Al2HfSc (Cmmm, #65); r²SCAN; Sc 3d contribution to N(EF) in states per eV per Sc atom 0.78; Hf 5d contribution to N(EF) in states per eV per Hf atom 0.94; Al 3p contribution to N(EF) in states per eV per Al atom 0.25
Ga3IrSc3 (C2/m, #12); r²SCAN; Sc 3d contribution to N(EF) in states per eV per Sc atom 0.63; Ir 5d contribution to N(EF) in states per eV per Ir atom 0.41; Ga 4s contribution to N(EF) in states per eV per Ga atom 0.019; Ga 4p contribution to N(EF) in states per eV per Ga atom 0.37
Mn2CrB6 (Immm, #71); r²SCAN; Cr 3d contribution to N(EF) in states per eV per Cr atom 0.43; Mn 3d contribution to N(EF) in states per eV per Mn atom 0.19; B 2p contribution to N(EF) in states per eV per B atom 0.019
Ni4YAs (Cmmm, #65); r²SCAN; Y 4d contribution to N(EF) in states per eV per Y atom 0.47; Ni 3d contribution to N(EF) in states per eV per Ni atom 0.68; As 4s contribution to N(EF) in states per eV per As atom 0.048; As 4p contribution to N(EF) in states per eV per As atom 0.33